DFT results

Formula	Space group	Functional	Remark	Enthalpy of formation [eV atom⁻¹]	experimental value
GeN$_{4}$Si$_{2}$	P2$_{1}$/m	r²SCAN+D3(BJ)	doubtful: it includes the strain energy of another functional's geometry	-1.00	-
Ge$_{2}$MoSi$_{2}$Ti	F222	PBEsol	doubtful: it includes the strain energy of another functional's geometry	-0.46	-
SSn$_{2}$Te	P4/mmm	SCAN	doubtful: it includes the strain energy of another functional's geometry	-0.20	-
PbBi$_{4}$Te$_{7}$ (lead bismuth telluride)	P$\bar{3}$m1	MACE-MPA-0 (machine-learned potential)	doubtful: it includes the strain energy of another functional's geometry	-0.29	formation enthalpy = -253 kJ/mol (298 K)